First-principles data

r²SCAN+rVV10 run on BaSb₂Zn₂ (Pnma, No. 62), at 300 K finished: single-grain lattice thermal conductivity κl (a axis, 100 nm grain) = 0.78 W/mK, κL along b in a single 100 nm grain = 1.9 W/mK, intragrain lattice thermal conductivity along c for a grain size of 100 nm = 0.90 W/mK
r²SCAN run on BiCa₂O₆Sb (R3, No. 146), at 300 K finished: single-grain lattice thermal conductivity κl (a axis, 100 nm grain) = 2.5 W/mK, κL along b in a single 100 nm grain = 2.5 W/mK, intragrain lattice thermal conductivity along c for a grain size of 100 nm = 2.1 W/mK
r²SCAN run on LaO₄V (P4/nbm, No. 125), at 300 K finished: single-grain lattice thermal conductivity κl (a axis, 100 nm grain) = 4.6 W/mK, κL along b in a single 100 nm grain = 4.6 W/mK, intragrain lattice thermal conductivity along c for a grain size of 100 nm = 4.8 W/mK
r²SCAN+U run on CaMnSi2O6 (C2/c), at 600 K finished: single-grain lattice thermal conductivity κl (a axis, 100 nm grain) = 2.2 W/mK, κL along b in a single 100 nm grain = 2.0 W/mK, intragrain lattice thermal conductivity along c for a grain size of 100 nm = 4.3 W/mK
r²SCAN run on Mg₂O₅Te (C2/c, No. 15), at 600 K finished: single-grain lattice thermal conductivity κl (a axis, 100 nm grain) = 3.3 W/mK, κL along b in a single 100 nm grain = 3.5 W/mK, intragrain lattice thermal conductivity along c for a grain size of 100 nm = 5.4 W/mK
r²SCAN run on Ba₄InO₈Sb (Cmmm, No. 65), at 600 K finished: single-grain lattice thermal conductivity κl (a axis, 100 nm grain) = 1.7 W/mK, κL along b in a single 100 nm grain = 1.3 W/mK, intragrain lattice thermal conductivity along c for a grain size of 100 nm = 1.6 W/mK
r²SCAN+U run on NiSeO₄·H₂O (C2/c, No. 15), at 300 K finished: single-grain lattice thermal conductivity κl (a axis, 100 nm grain) = 3.9 W/mK, κL along b in a single 100 nm grain = 3.4 W/mK, intragrain lattice thermal conductivity along c for a grain size of 100 nm = 2.3 W/mK
r²SCAN run on Ca₃Ga₂O₁₂SiSn₂ (I4₁/acd, No. 142), at 300 K finished: single-grain lattice thermal conductivity κl (a axis, 100 nm grain) = 3.4 W/mK, κL along b in a single 100 nm grain = 3.4 W/mK, intragrain lattice thermal conductivity along c for a grain size of 100 nm = 4.5 W/mK
r²SCAN run on hexagonal Eu₂O₃, at 600 K finished: single-grain lattice thermal conductivity κl (a axis, 100 nm grain) = 2.7 W/mK, κL along b in a single 100 nm grain = 2.7 W/mK, intragrain lattice thermal conductivity along c for a grain size of 100 nm = 2.6 W/mK
r²SCAN+U+rVV10 run on CrMn₅O₁₂ (C2/m, No. 12), at 600 K finished: single-grain lattice thermal conductivity κl (a axis, 100 nm grain) = 28 W/mK, κL along b in a single 100 nm grain = 26 W/mK, intragrain lattice thermal conductivity along c for a grain size of 100 nm = 2.1 W/mK
r²SCAN run on FLaS (P6₃/mmc, No. 194), at 600 K finished: single-grain lattice thermal conductivity κl (a axis, 100 nm grain) = 2.0 W/mK, κL along b in a single 100 nm grain = 2.0 W/mK, intragrain lattice thermal conductivity along c for a grain size of 100 nm = 1.5 W/mK
r²SCAN+rVV10 run on AgBaSeTe₂Y (Cmcm, No. 63), at 300 K finished: single-grain lattice thermal conductivity κl (a axis, 100 nm grain) = 1.7 W/mK, κL along b in a single 100 nm grain = 0.86 W/mK, intragrain lattice thermal conductivity along c for a grain size of 100 nm = 1.3 W/mK
r²SCAN run on trigonal Cr₂S₃, at 300 K finished: single-grain lattice thermal conductivity κl (a axis, 100 nm grain) = 8.6 W/mK, κL along b in a single 100 nm grain = 8.6 W/mK, intragrain lattice thermal conductivity along c for a grain size of 100 nm = 5.2 W/mK
r²SCAN run on Cu2MgSiS4 (I-42m), at 300 K finished: single-grain lattice thermal conductivity κl (a axis, 100 nm grain) = 3.2 W/mK, κL along b in a single 100 nm grain = 3.2 W/mK, intragrain lattice thermal conductivity along c for a grain size of 100 nm = 2.2 W/mK
r²SCAN run on AgGa₅S₄Se₄ (P-42m, No. 111), at 300 K finished: single-grain lattice thermal conductivity κl (a axis, 100 nm grain) = 2.5 W/mK, κL along b in a single 100 nm grain = 2.5 W/mK, intragrain lattice thermal conductivity along c for a grain size of 100 nm = 0.50 W/mK
r²SCAN run on alpha-FeP₄, at 600 K finished: single-grain lattice thermal conductivity κl (a axis, 100 nm grain) = 11 W/mK, κL along b in a single 100 nm grain = 9.0 W/mK, intragrain lattice thermal conductivity along c for a grain size of 100 nm = 11 W/mK